Simulation summary

r2SCAN+rVV10 gives an O atom (bonded to C and Al; accepting 2 H bonds from O) of intact adsorbed AlMe2(OiPr) on α-cristobalite SiO2(101) slab with single (Q3) silanols at a coverage of 4.9 nm⁻² (coverage 0.61 per nm²) an O–C bond length of 1.45 Å, an O–Al bond length of 1.79 Å, a shortest H···acceptor distance among hydrogen bonds accepted from O of 1.63 Å and a height h above the top non-H atom of the adsorbate-free slab of 1.3 Å.